Computed values

Rb2CdF2Cl2 (space group I4/mmm) by r2SCAN+D3(BJ) → static dielectric constant 5.9
Ga2Al4N3P3 (space group Cm, monoclinic) by r²SCAN → formation energy -0.75 eV/atom